DFT results

gaseous [GaI3]2, name: gallium triiodide dimer / binary-encounter-Bethe (BEB) theory on Hartree-Fock orbitals with an ωB97M-V threshold (remark: not checked against measurements) / Maxwellian EII rate coefficient at kT_e = 2 eV: 1.5e-15 m³/s / Maxwellian EII rate coefficient at kT_e = 3 eV: 1.1e-14 m³/s / Maxwellian EII rate coefficient at kT_e = 5 eV: 6.6e-14 m³/s / Maxwellian EII rate coefficient at kT_e = 10 eV: 3e-13 m³/s
α-cristobalite SiO$_{2}$(101) with a single-silanol surface concentration of 4.9 × 10¹⁴ cm⁻², reaction O-SiH3* + NH2 → O-SiH2* + NH3 (hydrogen abstraction by a radical; following O-H* + SiH3(NiPr2) → O-SiH3* + HNiPr2; the grafted Si is bonded to one O of the surface), 1.63 nm² supercell / HSE06-D3(BJ)//r2SCAN+rVV10 with a ωB97M-V cluster correction (remark: not checked against measurements) / net energy change from isolated reactants to isolated products: -0.71 eV / reaction energy from isolated reactants to adsorbed products (before desorption): -1.27 eV / ΔE$_{des}$ (gaseous product): 0.56 eV
O-covered W(110) at a coverage of 7.1 O atoms/nm², starting from the clean surface, reaction O(g) → O(surface), 0.85 nm² surface cell / r2SCAN+rVV10 (remark: this method missed its lab check) / mean reaction energy between zero coverage and this coverage: -7.36 eV
dissociative electron capture by gaseous Si$_{2}$H$_{3}$ to give SiH$_{2}$Si + H⁻, parent molecule: disilenyl radical / CCSD(T)//ωB97X-D3(BJ) (remark: not checked against measurements) / E$_{th}$ (thermochemical, 0 K): 1.93 eV
a bilayer of H-WSTe (S-W-Te from the bottom) on WSe2 with its upper layer shifted 7/12 of the cell's long diagonal from AbA AbA stacking, sites lettered from the bottom, anions in capitals, strained to a common lattice, AbA BcB is at 1/3 / r2SCAN+rVV10 (remark: not checked against measurements) / energy relative to AbA BcB stacking: 13.92 meV per unit cell / van der Waals gap (distance between facing atomic planes): 3.222 angstrom / out-of-plane potential difference (top minus bottom, in vacuum): 1448.6 mV
gas-phase ligand exchange between AlCl3 and Al(C2H5)3 to form Al(C2H5)Cl2 and Al(C2H5)2Cl / PBE0-D3(BJ)//ωB97X-D3(BJ) (remark: not checked against measurements) / Δ$_{r}$H(298 K): -39.8 kJ mol⁻¹
an isolated pair of neutral Ge and Cd atoms, lowest electronic state found, relative to the separate atoms / scalar-relativistic Hartree-Fock (remark: not checked against measurements) / E$_{int}$ at R = 0.3 Å: 9463.8 eV / E$_{int}$ at R = 0.4 Å: 4456.5 eV / E$_{int}$ at R = 0.45 Å: 3188.3 eV / E$_{int}$ at R = 0.5 Å: 2265.3 eV / E$_{int}$ at R = 0.6 Å: 1224.7 eV / E$_{int}$ at R = 0.7 Å: 722.5 eV
Mg-substituted wurtzite Al$_{0.67}$Sc$_{0.33}$N, 12.5% on cation sites, with 4.17% of N sites vacant to compensate, σ = 0, Al$_{26}$Sc$_{16}$Mg$_{6}$N$_{46}$ SQS (one configuration), homogeneous P reversal, wurtzite → h-BN-like → inverted wurtzite / r2SCAN+rVV10 (remark: this method missed its lab check; probably an upper bound; real films switch at far lower fields) / E$_{c}$,int from the path's maximum slope, forward direction: 7.3 MV/cm / intrinsic coercive field for backward switching, from the steepest slope of the energy path: 3.2 MV/cm
reaction of B(CH$_{3}$)$_{3}$ with Si$_{2}$H$_{6}$ to form CH$_{3}$B(CH$_{3}$)SiH$_{3}$ and SiH$_{3}$CH$_{3}$ in the gas phase / transition-state theory with Eckart tunneling on ωB97M-V//ωB97X-D3(BJ) (remark: not checked against measurements) / log10 of the per-collision reaction probability at 100 °C in the high-pressure limit: -29.0 / log10 of the per-collision reaction probability at 200 °C in the high-pressure limit: -24.1 / log10 of the per-collision reaction probability at 300 °C in the high-pressure limit: -20.9 / log10 of the per-collision reaction probability at 400 °C in the high-pressure limit: -18.6
bare α-Al2O3(0001), ordered monolayer of the amine C18H39N (R-NH2 → RNH2*, R = octadecyl), 5.11 molecules per nm², 1 per cell / optB88-vdW on rev-vdW-DF2 geometries (remark: this kind of calculation missed its lab check; such changes were mostly too negative) / change in work function after coating, taken as the vacuum-level step with band bending neglected: -3.65 eV
amorphous InGaZnO_x (In/Ga/Zn molar ratio 1/3/2), O atom (bonded to 1 Ga and 2 Zn at 1.82 to 2.06 Å), quenched structure 1, no defects / r²SCAN (remark: such values missed their lab check; a learned potential made the glass) / ¹⁷O quadrupole coupling constant (C_Q): 5.62 MHz / asymmetry parameter of the nuclear quadrupole interaction: 0.88
amorphous form of InGaZnO$_{4}$, In atom (bonded to 6 O; 3.87 Å from the defect) at interstitial H (charge -1; as H on metal; nearest metals Zn at 1.6 Å, In at 2.1 Å, Zn at 2.8 Å, In at 3.0 Å and Ga at 3.3 Å) / LAK on r2SCAN geometries (remark: such values missed their lab check, which had only other elements; a learned potential made the glass; usually not the lowest form at this charge) / ¹¹⁵In nuclear quadrupole coupling constant (C_Q): 286 MHz
clean ruthenium (0001) surface, reaction RuO4 → RuO3* + O* at a full inhibitor layer of butylphosphonic acid (bound by BuPO3H2 → PC4H10O3* + ½ H2; 5.7 per nm²), 1.57 nm² supercell / rev-vdW-DF2//r2SCAN+rVV10 (remark: not checked against measurements; includes a rearrangement of the surface; other bonds change too; the inhibitors move aside, over an unknown barrier; the reference layer relaxed to a lower form) / reaction energy from the separated reactants to the adsorbed products: -2.87 eV
Mn solute at the fcc Rh Σ3 (111)[1$\bar{1}$0] STGB (coherent twin), dopant on Rh site, 3.2 dopant atoms/nm² / PBEsol / Mn solute magnetic moment: 2.95 μ_B
*MoO$_{2}$Cl$_{2}$ + *Al → *MoO$_{2}$Cl + *AlCl on Mo(110) / r2SCAN+rVV10//rev-vdW-DF2 (remark: this method puts whole depositions too far uphill) / reaction energy at infinite separation of the adsorbed species: -0.06 eV
clean Ge(001)-(2×1), reaction B (second layer) + Ge (top layer) → B (top layer) + Ge (second layer) (direct exchange between the top two layers; the two bonded atoms swap places directly, with no adatom or vacancy to help), 2.56 nm² surface cell / RPBE//r2SCAN+rVV10 (remark: not checked against measurements; a bare dimer is flat rather than buckled in some state) / barrier height: 1.86 eV / reverse barrier height E$_{b}$,rev: 1.53 eV